{"formula": "NiPd4Pt2", "sg": "I4/mmm, no. 139", "xc": "r2SCAN", "density [g/cc]": 14.32, "energy relative to the most stable decomposition products [meV atom⁻¹]": 1, "cohesive energy [eV/atom]": 4.70, "density of states at the Fermi energy [per eV per atom]": 1.04}
{"formula": "K3Au4Te4", "sg": "Pbam", "xc": "r2SCAN", "density [g/cc]": 6.83, "energy relative to the most stable decomposition products [meV atom⁻¹]": 44, "cohesive energy [eV/atom]": 2.91, "density of states at the Fermi energy [per eV per atom]": 0.15}
{"formula": "Ca4SbAs", "sg": "I4mm", "xc": "r2SCAN+rVV10", "density [g/cc]": 3.42, "energy relative to the most stable decomposition products [meV atom⁻¹]": 44, "cohesive energy [eV/atom]": 3.55}
{"formula": "hexagonal Sc3In", "xc": "r2SCAN", "density [g/cc]": 4.48, "energy relative to the most stable decomposition products [meV atom⁻¹]": -24, "cohesive energy [eV/atom]": 4.00, "density of states at the Fermi energy [per eV per atom]": 0.78, "experiment": "density = 4.38 g/cm³ (hexagonal)"}
{"formula": "Li4CdGe2TeSe6", "sg": "Cc, no. 9", "xc": "r2SCAN", "density [g/cc]": 4.16, "energy relative to the most stable decomposition products [meV atom⁻¹]": 2, "cohesive energy [eV/atom]": 3.19}
{"formula": "Cu6Sn4Si6P12S", "sg": "I-43m, no. 217", "xc": "r2SCAN+rVV10", "density [g/cc]": 4.43, "cohesive energy [eV/atom]": 4.11}
{"formula": "Ti4Ga2C3", "sg": "P-3m1, no. 164", "xc": "r2SCAN", "density [g/cc]": 5.37, "energy relative to the most stable decomposition products [meV atom⁻¹]": 48, "cohesive energy [eV/atom]": 6.04, "density of states at the Fermi energy [per eV per atom]": 0.46}
{"formula": "A-type dysprosia", "xc": "r2SCAN+rVV10", "density [g/cc]": 9.31, "energy relative to the most stable decomposition products [meV atom⁻¹]": 27, "experiment": "Dy2O3 (cubic, Ia-3): density = 8120 kg/m³, or 8.12 g/cm³"}
{"formula": "Ni25Si9", "sg": "P-3", "xc": "r2SCAN", "density [g/cc]": 7.90, "energy relative to the most stable decomposition products [meV atom⁻¹]": 12, "cohesive energy [eV/atom]": 5.10, "density of states at the Fermi energy [per eV per atom]": 0.56}
{"formula": "chalcopyrite cadmium silicon arsenide", "sg": "I-42d, no. 122", "xc": "r2SCAN", "density [g/cc]": 5.03, "energy relative to the most stable decomposition products [meV atom⁻¹]": -48, "cohesive energy [eV/atom]": 3.07, "experiment": "density = 5.117 g/cm³ (chalcopyrite, X-ray)"}
{"formula": "Cs2K2Mg3F10", "sg": "I4/mmm, no. 139", "xc": "r2SCAN+rVV10", "density [g/cc]": 4.05, "energy relative to the most stable decomposition products [meV atom⁻¹]": 51, "cohesive energy [eV/atom]": 4.52}
{"formula": "RbCa3Nb4O13", "sg": "Pmc21", "case": "no spin", "xc": "r2SCAN", "density [g/cc]": 4.51, "cohesive energy [eV/atom]": 6.39, "density of states at the Fermi energy [per eV per atom]": 0.093}
{"formula": "CsZr2V3O12", "sg": "P213, no. 198", "xc": "r2SCAN", "density [g/cc]": 3.48, "energy relative to the most stable decomposition products [meV atom⁻¹]": -23, "cohesive energy [eV/atom]": 6.31}
{"formula": "CsSbO3", "sg": "R-3, no. 148", "xc": "r2SCAN+rVV10", "density [g/cc]": 5.43, "energy relative to the most stable decomposition products [meV atom⁻¹]": 0, "cohesive energy [eV/atom]": 4.19}
{"formula": "VO2", "sg": "C2/m", "xc": "r2SCAN+U", "density [g/cc]": 3.81, "energy relative to the most stable decomposition products [meV atom⁻¹]": 26, "experiment": "VO2 (P21/c): density = 4.65 g/cm³ (specific gravity)"}
{"formula": "BaAgAl3", "sg": "I4mm", "xc": "r2SCAN", "density [g/cc]": 4.61, "energy relative to the most stable decomposition products [meV atom⁻¹]": 25, "cohesive energy [eV/atom]": 3.41, "density of states at the Fermi energy [per eV per atom]": 0.43}
{"formula": "Ni4Ga2Ge5", "sg": "R-3m, no. 166", "xc": "PBEsol", "density [g/cc]": 7.68, "density of states at the Fermi energy [per eV per atom]": 0.39}
{"formula": "MgCd3Sb8Si2Br16", "sg": "P3m1", "xc": "r2SCAN+rVV10", "density [g/cc]": 4.49, "energy relative to the most stable decomposition products [meV atom⁻¹]": 38, "cohesive energy [eV/atom]": 2.79}
{"formula": "V3O2Te4", "sg": "C2/m, no. 12", "xc": "r2SCAN+rVV10", "density [g/cc]": 5.42, "energy relative to the most stable decomposition products [meV atom⁻¹]": 202, "cohesive energy [eV/atom]": 4.49, "density of states at the Fermi energy [per eV per atom]": 0.48}
{"formula": "ordered GeTe0.5Se0.5", "sg": "P2/m, no. 10", "xc": "r2SCAN", "density [g/cc]": 5.30, "energy relative to the most stable decomposition products [meV atom⁻¹]": 9, "cohesive energy [eV/atom]": 3.28}
{"formula": "Tl2CdTiTe4", "sg": "I-42m, no. 121", "xc": "r2SCAN+rVV10", "density [g/cc]": 6.98, "energy relative to the most stable decomposition products [meV atom⁻¹]": 32, "cohesive energy [eV/atom]": 3.14}
{"formula": "BaCd4Al12Se9S12", "sg": "Cmm2, no. 35", "xc": "r2SCAN+rVV10", "density [g/cc]": 3.66, "cohesive energy [eV/atom]": 4.10}
{"formula": "Na2ThOs4Si2P2", "sg": "P4/nmm", "xc": "r2SCAN", "density [g/cc]": 9.83, "energy relative to the most stable decomposition products [meV atom⁻¹]": 21, "cohesive energy [eV/atom]": 5.75, "density of states at the Fermi energy [per eV per atom]": 0.31}
{"formula": "W5TcAs12", "sg": "P-1, no. 2", "xc": "r2SCAN", "density [g/cc]": 10.43, "energy relative to the most stable decomposition products [meV atom⁻¹]": 37, "cohesive energy [eV/atom]": 4.56, "density of states at the Fermi energy [per eV per atom]": 0.34}